{"formula": "SrGdNiO4", "sg": "I4mm", "xc": "r2SCAN", "remark": "the crystal is unstable", "energy cost of O2 loss [eV per molecule]": 2.50}
{"formula": "La2AgO4", "sg": "I4/mmm", "xc": "r2SCAN", "energy cost of O2 loss [eV per molecule]": 1.44, "first-step weight loss due to O2 release [%]": 3.6}
{"formula": "Cs3BiO4", "sg": "I-42m", "xc": "r2SCAN+rVV10", "remark": "the crystal is unstable", "energy cost of O2 loss [eV per molecule]": 0.66}
{"formula": "CsAgO2", "sg": "Cmcm", "xc": "r2SCAN", "energy cost of O2 loss [eV per molecule]": 0.92, "first-step weight loss due to O2 release [%]": 5.9}